Computed values

crystal & space group & case & theory & remark & result \\
\hline
CdK2O4Ti & I-4, #82 & +3.38% shear deformation between [001] and [110] & PBEsol & - & E_strained − E_unstrained 1.448 meV/atom; σ_shear 0.793 GPa \\
AlRh2W & P4/mmm, #123 & (100) in-plane biaxial strain of -2% & SCAN & doubtful: the differences between the cells may be largely numerical noise or rounding & E_strained − E_unstrained 23.23 meV/atom \\
Ruddlesden-Popper Sr2TiO4 & I4/mmm & +1.5% uniaxial strain along [110] & PBEsol & - & E_strained − E_unstrained 1.783 meV/atom; stress along the uniaxial loading direction (positive for tension) 2.988 GPa \\
SrIr2O6 & P-31m & +2.25% uniaxial strain along [0001] & MACE-MPA-0 (machine-learned potential) & - & E_strained − E_unstrained 1.379 meV/atom; stress along the uniaxial loading direction (positive for tension) 1.333 GPa \\
B-O5Ta2 & C2/c, #15 & (100)-plane biaxial strain: +2%, cell clamped out of plane & PBEsol & - & E_strained − E_unstrained 8.719 meV/atom; half-trace of the in-plane stress tensor (compression negative) 6.051 GPa \\
lonsdaleite Ge & - & (11-20)-plane biaxial strain: +4.5%, cell clamped out of plane & r²SCAN & - & E_strained − E_unstrained 46.03 meV/atom; half-trace of the in-plane stress tensor (compression negative) 6.694 GPa \\
Ag3PS4 & I-42m, #121 & (001) in-plane biaxial strain of -1% & r²SCAN & - & E_strained − E_unstrained 0.707 meV/atom; half-trace of the in-plane stress tensor (compression negative) -0.498 GPa \\
Hg4ZnSeTe4 & I-4m2 & +1% biaxial strain in the (001) plane & PET-OMAD-S (machine-learned potential) & - & E_strained − E_unstrained 0.755 meV/atom; half-trace of the in-plane stress tensor (compression negative) 0.378 GPa \\
AlGaIn2Zr4 & Cmmm, #65 & (001) in-plane biaxial strain of +2% & PET-OMat-S (machine-learned potential) & - & E_strained − E_unstrained 7.750 meV/atom; half-trace of the in-plane stress tensor (compression negative) 2.932 GPa \\
Bi2ClLaO4 & P4/mmm, #123 & (001)-plane biaxial strain: +1%, cell clamped out of plane & CHGNet 0.3.0 (machine-learned potential) & - & E_strained − E_unstrained 2.122 meV/atom; half-trace of the in-plane stress tensor (compression negative) 1.786 GPa \\
Mo3O16WZr2 & P1, #1 & (001)-plane biaxial strain: +1%, cell clamped out of plane & PBEsol & - & E_strained − E_unstrained 1.593 meV/atom; half-trace of the in-plane stress tensor (compression negative) 2.419 GPa \\
C3H5N9 & P-1, #2 & (001) in-plane biaxial strain of -1% & PET-OMat-S+D3(BJ) (machine-learned potential) & - & E_strained − E_unstrained 0.341 meV/atom; half-trace of the in-plane stress tensor (compression negative) -0.502 GPa \\